Simulation summary

Q: What does r²SCAN give for orthorhombic SrPt₃P (space group No. 63)?
A: The plasma frequency is 3.51 eV, the r.m.s. Fermi speed is 4.34 ×10⁵ m/s, the product of electrical resistivity ρ and carrier mean free path λ is 18.4 ×10⁻¹⁶ Ω m², the minimum plasma energy ħω_p is 2.64 eV, the Drude plasma energy (maximum over directions) is 4.27 eV and the resistivity–mean free path product along the best axis is 12.5 ×10⁻¹⁶ Ω m².

Q: What does r²SCAN give for monoclinic Sr₃Pt₂Ge₄ (space group No. 12)?
A: The plasma frequency is 3.19 eV, the r.m.s. Fermi speed is 4.94 ×10⁵ m/s, the product of electrical resistivity ρ and carrier mean free path λ is 25.2 ×10⁻¹⁶ Ω m², the minimum plasma energy ħω_p is 2.05 eV, the Drude plasma energy (maximum over directions) is 4.10 eV and the resistivity–mean free path product along the best axis is 16.2 ×10⁻¹⁶ Ω m².

Task: estimate the r²SCAN result for Sr2Pd3CuGe4 (space group P-4m2).
Answer: plasma frequency 4.74 eV, r.m.s. Fermi speed 5.83 ×10⁵ m/s, product of electrical resistivity ρ and carrier mean free path λ 13.5 ×10⁻¹⁶ Ω m², minimum plasma energy ħω_p 4.50 eV, Drude plasma energy (maximum over directions) 4.86 eV and resistivity–mean free path product along the best axis 12.0 ×10⁻¹⁶ Ω m²

Q: What does r²SCAN give for orthorhombic Mg₈Ag₂Al (space group No. 44)?
A: The plasma frequency is 5.43 eV, the r.m.s. Fermi speed is 8.72 ×10⁵ m/s, the product of electrical resistivity ρ and carrier mean free path λ is 15.4 ×10⁻¹⁶ Ω m², the minimum plasma energy ħω_p is 4.84 eV, the Drude plasma energy (maximum over directions) is 6.07 eV and the resistivity–mean free path product along the best axis is 12.8 ×10⁻¹⁶ Ω m².

Q: What does r²SCAN give for zvyagintsevite (Pd₃Pb)?
A: The plasma frequency is 1.82 eV, the r.m.s. Fermi speed is 3.50 ×10⁵ m/s and the product of electrical resistivity ρ and carrier mean free path λ is 61.5 ×10⁻¹⁶ Ω m².

Task: estimate the r²SCAN result for monoclinic V₄Cr₃ (space group No. 8).
Answer: plasma frequency 4.84 eV, r.m.s. Fermi speed 3.27 ×10⁵ m/s, product of electrical resistivity ρ and carrier mean free path λ 7.57 ×10⁻¹⁶ Ω m², minimum plasma energy ħω_p 3.73 eV, Drude plasma energy (maximum over directions) 5.92 eV and resistivity–mean free path product along the best axis 4.87 ×10⁻¹⁶ Ω m²

Q: What does r²SCAN give for Zr12In3Bi (space group Pmmm)?
A: The plasma frequency is 2.70 eV, the r.m.s. Fermi speed is 2.61 ×10⁵ m/s, the product of electrical resistivity ρ and carrier mean free path λ is 19.1 ×10⁻¹⁶ Ω m², the minimum plasma energy ħω_p is 2.37 eV, the Drude plasma energy (maximum over directions) is 2.91 eV and the resistivity–mean free path product along the best axis is 16.4 ×10⁻¹⁶ Ω m².

Q: What does r²SCAN give for Mg2MnNi2 (space group Immm)?
A: The plasma frequency is 4.98 eV, the r.m.s. Fermi speed is 5.72 ×10⁵ m/s, the product of electrical resistivity ρ and carrier mean free path λ is 12.5 ×10⁻¹⁶ Ω m², the minimum plasma energy ħω_p is 4.74 eV, the Drude plasma energy (maximum over directions) is 5.17 eV and the resistivity–mean free path product along the best axis is 10.7 ×10⁻¹⁶ Ω m².

Q: What does r2SCAN+rVV10 give for BaPtBiSb (space group Cmcm)?
A: The plasma frequency is 3.70 eV, the r.m.s. Fermi speed is 6.90 ×10⁵ m/s, the product of electrical resistivity ρ and carrier mean free path λ is 25.8 ×10⁻¹⁶ Ω m², the minimum plasma energy ħω_p is 2.23 eV, the Drude plasma energy (maximum over directions) is 4.35 eV and the resistivity–mean free path product along the best axis is 18.8 ×10⁻¹⁶ Ω m².

Task: estimate the r²SCAN result for orthorhombic Y₂Co₂SnC (space group No. 71).
Answer: plasma frequency 3.23 eV, r.m.s. Fermi speed 3.49 ×10⁵ m/s, product of electrical resistivity ρ and carrier mean free path λ 18.0 ×10⁻¹⁶ Ω m², minimum plasma energy ħω_p 2.77 eV, Drude plasma energy (maximum over directions) 3.82 eV and resistivity–mean free path product along the best axis 14.4 ×10⁻¹⁶ Ω m²

Task: estimate the r²SCAN result for Ag2Zn9Ga (space group P4/mmm).
Answer: plasma frequency 8.51 eV, r.m.s. Fermi speed 11.8 ×10⁵ m/s, product of electrical resistivity ρ and carrier mean free path λ 8.51 ×10⁻¹⁶ Ω m², minimum plasma energy ħω_p 7.26 eV, Drude plasma energy (maximum over directions) 9.07 eV and resistivity–mean free path product along the best axis 7.64 ×10⁻¹⁶ Ω m²

Task: estimate the r²SCAN result for rhombohedral BaSrCa₂Au₄ (space group No. 166).
Answer: plasma frequency 3.70 eV, r.m.s. Fermi speed 5.15 ×10⁵ m/s, product of electrical resistivity ρ and carrier mean free path λ 19.9 ×10⁻¹⁶ Ω m², minimum plasma energy ħω_p 3.11 eV, Drude plasma energy (maximum over directions) 3.97 eV and resistivity–mean free path product along the best axis 17.2 ×10⁻¹⁶ Ω m²

Task: estimate the r²SCAN result for tetragonal Nb₃Ir₂Pt (space group No. 123).
Answer: plasma frequency 6.77 eV, r.m.s. Fermi speed 5.92 ×10⁵ m/s, product of electrical resistivity ρ and carrier mean free path λ 6.80 ×10⁻¹⁶ Ω m², minimum plasma energy ħω_p 6.01 eV, Drude plasma energy (maximum over directions) 7.12 eV and resistivity–mean free path product along the best axis 6.10 ×10⁻¹⁶ Ω m²

Q: What does r²SCAN give for orthorhombic Sr₃WN₃ (space group No. 63)?
A: The plasma frequency is 1.54 eV, the r.m.s. Fermi speed is 2.34 ×10⁵ m/s, the product of electrical resistivity ρ and carrier mean free path λ is 52.5 ×10⁻¹⁶ Ω m², the minimum plasma energy ħω_p is 1.23 eV, the Drude plasma energy (maximum over directions) is 2.03 eV and the resistivity–mean free path product along the best axis is 34.0 ×10⁻¹⁶ Ω m².

Task: estimate the r²SCAN result for orthorhombic Ba₅PdAg₂O (space group No. 36).
Answer: plasma frequency 1.54 eV, r.m.s. Fermi speed 2.67 ×10⁵ m/s, product of electrical resistivity ρ and carrier mean free path λ 58.6 ×10⁻¹⁶ Ω m², minimum plasma energy ħω_p 1.39 eV, Drude plasma energy (maximum over directions) 1.71 eV and resistivity–mean free path product along the best axis 53.1 ×10⁻¹⁶ Ω m²

Q: What does r²SCAN give for CaMg3Pd (space group Cmmm)?
A: The plasma frequency is 5.32 eV, the r.m.s. Fermi speed is 6.87 ×10⁵ m/s, the product of electrical resistivity ρ and carrier mean free path λ is 12.9 ×10⁻¹⁶ Ω m², the minimum plasma energy ħω_p is 4.82 eV, the Drude plasma energy (maximum over directions) is 5.59 eV and the resistivity–mean free path product along the best axis is 11.6 ×10⁻¹⁶ Ω m².